First-principles data

Within r²SCAN, MnCr5Si2 (P-4m2) is found to have an elastic tensor component C11 of 339 GPa, an elastic tensor component C12 of 38.1 GPa, an elastic tensor component C13 of 21.0 GPa, an elastic tensor component C33 of 356 GPa, an elastic tensor component C44 of 132 GPa and an elastic tensor component C66 of 137 GPa.

Al5CuPtBa (Imm2) was studied in r²SCAN, where its elastic tensor component C11 equals 154 GPa, its elastic tensor component C12 equals 57.4 GPa, its elastic tensor component C13 equals 33.1 GPa, its elastic tensor component C22 equals 166 GPa, its elastic tensor component C23 equals 42.7 GPa and its elastic tensor component C33 equals 129 GPa.

Zr4CS5 (C2/m) was studied in r²SCAN, where its elastic tensor component C46 equals -9.4 GPa.

Within r²SCAN, Bi2Pd9Sb (P4/mmm) is found to have an elastic tensor component C11 of 174 GPa, an elastic tensor component C12 of 128 GPa, an elastic tensor component C13 of 129 GPa, an elastic tensor component C33 of 176 GPa, an elastic tensor component C44 of 30.3 GPa and an elastic tensor component C66 of 29.0 GPa.